Calculated properties

Q: What does DFT (r2SCAN) give for SnCuTi (P63mc)?
A: The (s11 + s12) at T = 0 K is 4.82 1/TPa, the elastic compliance S13 at 0 K is -3.34 1/TPa and the elastic compliance S33 at 0 K is 15.2 1/TPa.

Q: What does r²SCAN+rVV10 give for InAuSe2 (I-42m)?
A: The one-dimensional rms displacement of Au atoms at 0 K is 0.042 Å, the one-dimensional rms displacement of In atoms at 0 K is 0.046 Å and the one-dimensional rms displacement of Se atoms at 0 K is 0.047 Å.

Q: What does DFT (r2SCAN) give for halite (NaCl)?
A: The shortest Na–Cl bond length is 2.80 Å.

Task: estimate the r²SCAN + spin-orbit coupling result for electrons in SrS2 (I4/mcm).
Answer: peak thermoelectric power factor per relaxation time at 300 K for a thermopower magnitude of 100 μV/K or more 26 ×10¹⁰ W/(m K² s)

Q: What does DFT (r2SCAN) give for Ir3Ge7 (Im-3m) (at 600 K)?
A: The phonon frequency below which 50% of the heat is carried is 54 cm-1 and the phonon frequency below which 90% of the heat is carried is 120 cm-1.

Task: estimate the HSE06 + spin-orbit coupling result for holes in Al3LaSrO7 (Cmm2) (remark: The holes are so heavy that they may hop rather than move in bands, which the calculation assumes).
Answer: Seebeck coefficient (1e+18 cm⁻³ doping, 600 K) 800 uV/K, Seebeck coefficient (1e+19 cm⁻³ doping, 600 K) 602 uV/K, Seebeck coefficient (1e+20 cm⁻³ doping, 600 K) 403 uV/K and Seebeck coefficient (1e+21 cm⁻³ doping, 600 K) 206 uV/K

Q: What does DFT (r2SCAN) give for BiZrO4 (P-1) (at 600 K)?
A: The third-order force as a percentage of the second-order force for classical thermal displacements is 20, the 4ph percentage of the scattering rate of heat-carrying modes is 13 and the coherence contribution to lattice thermal conductivity in percent is 48.

Task: estimate the DFT (r2SCAN) result for Al2Mg2SrN4 (Cm).
Answer: C11 232 GPa, C12 76.1 GPa, C13 96.2 GPa, C22 280 GPa, C23 78.2 GPa and C33 234 GPa

Q: What does HSE06 + spin-orbit coupling give for electron carriers in NbLiO2 (R3m)?
A: The peak thermoelectric power factor per relaxation time at 300 K is 22 ×10¹⁰ W/(m K² s), the peak thermoelectric power factor per relaxation time at 600 K is 50 ×10¹⁰ W/(m K² s) and the peak thermoelectric power factor per relaxation time at 900 K is 74 ×10¹⁰ W/(m K² s).

Task: estimate the r²SCAN+rVV10 and r²SCAN result for SnP2Se3S3 (R3).
Answer: average ħω_LO 25 meV

Task: estimate the r²SCAN+U and HSE06 result for MoAlSc2O6 (R3) (remark: signs depend on the cell's orientation).
Answer: d11 coefficient -0.2 pC/N, d14 coefficient -0.9 pC/N, d15 coefficient -2.3 pC/N, d22 coefficient -1.2 pC/N, d31 coefficient -1.1 pC/N and d33 coefficient 4.6 pC/N

Task: estimate the HSE06 + spin-orbit coupling result for holes in rock-salt PbTe.
Answer: Seebeck coefficient (1e+18 cm⁻³ doping, 900 K) 4 uV/K, Seebeck coefficient (1e+19 cm⁻³ doping, 900 K) 155 uV/K, Seebeck coefficient (1e+20 cm⁻³ doping, 900 K) 279 uV/K and Seebeck coefficient (1e+21 cm⁻³ doping, 900 K) 138 uV/K